When zinc-blende TeZn ((111) plane strained biaxially by +2.25%, remaining dimensions unchanged) is calculated with PET-OMAD-S (machine-learned potential), the strain-induced change in total energy is 9.899 meV/atom and the mean in-plane stress σ∥ (positive = tensile) is 2.377 GPa.
We ran PET-OMAD-S (machine-learned potential) on InLaSi₂ in P-3m1 ((11-20) in-plane biaxial strain of -3%) and found that its strain-induced change in total energy is 12.67 meV/atom and its mean in-plane stress σ∥ (positive = tensile) is -3.242 GPa.
We ran r2SCAN on Cd₃HgSTe₃ in P3m1 (-1.5% uniaxial strain parallel to [11-20]) and found that its strain-induced change in total energy is 0.923 meV/atom and its uniaxial tensile stress (negative in compression) is -0.605 GPa.
We ran r2SCAN on As₂B₃Sb in P3m1 ((10-10) plane strained biaxially by -2.25%, remaining dimensions unchanged) and found that its strain-induced change in total energy is 17.20 meV/atom and its mean in-plane stress σ∥ (positive = tensile) is -8.399 GPa.
We ran r²SCAN+D3(BJ) on O1-NiO₂ in P-3m1 (-1.6% uniaxial strain parallel to [1-100]) and found that its strain-induced change in total energy is 2.844 meV/atom and its uniaxial tensile stress (negative in compression) is -5.785 GPa.
When AsIn₇N₂P₄ in R3m (-0.75% uniaxial strain parallel to [11-20]) is calculated with PBEsol, the strain-induced change in total energy is 0.343 meV/atom and the uniaxial tensile stress (negative in compression) is -0.649 GPa.
When ordered Cs₀.₅Li₀.₅I in P4/nmm (-1.5% uniaxial strain parallel to [001]) is calculated with PET-OMat-S (machine-learned potential), the strain-induced change in total energy is 0.594 meV/atom and the uniaxial tensile stress (negative in compression) is -0.306 GPa.
We ran PET-OMAD-S (machine-learned potential) on H₄PdSr in Immm (+1.5% [001]/[100] shear strain) and found that its strain-induced change in total energy is 0.069 meV/atom and its shear stress is 0.112 GPa.